DFT results

Compound  Space group  Case  Method  Remark  Result
Sr2LuFeO6  Fm-3m  -  r2SCAN  not the ground state  lowest zone-center optical phonon frequency (negative if imaginary) -109.0 1/cm
HfCo2Ag  P4/mmm  on the lattice of HfCo2Cu  r2SCAN  -  lowest zone-center optical phonon frequency (negative if imaginary) 134.9 1/cm
ZnSnSe  P3m1  on the lattice of HgSnSe  LDA  -  lowest zone-center optical phonon frequency (negative if imaginary) -50.96 1/cm
D0a TaNi3  -  -  r2SCAN  -  lowest zone-center optical phonon frequency (negative if imaginary) 110.5 1/cm
Ni2Au  I4/mmm  -  PBEsol  -  lowest zone-center optical phonon frequency (negative if imaginary) 126.3 1/cm
CaAgSb  F-43m  -  vdW-DF-cx  -  lowest zone-center optical phonon frequency (negative if imaginary) 128.8 1/cm
Ta2WB4  Immm  -  SevenNet-l3i5 (machine-learned potential)  -  lowest zone-center optical phonon frequency (negative if imaginary) 55.19 1/cm
AlTaO4  P2/c  -  PBEsol  -  lowest zone-center optical phonon frequency (negative if imaginary) 119.8 1/cm; average ε∞ 4.616; directionally averaged long-wavelength refractive index 2.149
Pt2ZrS3Se3  P3m1  at 2 GPa  rVV10  -  lowest zone-center optical phonon frequency (negative if imaginary) 32.45 1/cm
BaAg2GeS2Te2  C2  -  PBEsol  -  lowest zone-center optical phonon frequency (negative if imaginary) -42.07 1/cm
Mn2IrSn  F-43m  -  PBEsol  not the ground state  lowest zone-center optical phonon frequency (negative if imaginary) 132.3 1/cm
ZrNi2Zn3  P6/mmm  -  PET-OMat-S (machine-learned potential)  -  lowest zone-center optical phonon frequency (negative if imaginary) 43.58 1/cm
OsGaTl  I4mm  -  PBEsol  -  lowest zone-center optical phonon frequency (negative if imaginary) 64.67 1/cm
Be4S3O  P-43m  -  AM05  -  lowest zone-center optical phonon frequency (negative if imaginary) 239.4 1/cm; average ε∞ 5.229; directionally averaged long-wavelength refractive index 2.287; optical birefringence (extraordinary minus ordinary) 0.000
HfZr2  P6/mmm  -  HSE03  -  lowest zone-center optical phonon frequency (negative if imaginary) 104.4 1/cm
NiAu2Cu  Pmmm  -  HSE06  -  lowest zone-center optical phonon frequency (negative if imaginary) 76.62 1/cm